With SCAN+rVV10, we obtain for rhombohedral NbTa6 (10-11) (space group R-3, #148) (8.2 Å film) a work function of 4.07 eV. Calculations on cubic TaH2 (111) (space group Fm-3m, #225) (15.6 Å film) with r²SCAN yield a work function of 4.00 eV.